Simulation summary

Compound  Case  Method  Remark  Result
bare TiN(100)  MoO2Cl2 adsorbed on a full inhibitor layer of octylphosphonic acid (bound by OctPO3H2 → PC8H18O3* + ½ H2; 5.0 per nm²), less one molecule per cell,, 1.78 nm² cell  rev-vdW-DF2//r2SCAN+rVV10  not checked against measurements; its electronic state is in doubt  molecular adsorption energy (negative if bound) -0.71 eV
bare Ru(0001)  reaction CCTBA → C12H9Co2O6* + H* (by C-H scission; CCTBA = dicobalt hexacarbonyl tert-butylacetylene) at a full inhibitor layer of (dimethylamino)trimethylsilane (bound by SiMe3(NMe2) → SiC5H14N* + ½ H2; 1.9 per nm²), less one molecule per cell,, 1.57 nm² cell  r2SCAN+rVV10  not checked against measurements; an unconfirmed saddle  transition-state energy (relative to the separated reactants) -7.50 eV; activation barrier (from the adsorbed state) 0.17 eV; shift of the transition-state energy by the inhibitor (inhibited less uninhibited surface, each at its best site) -0.47 eV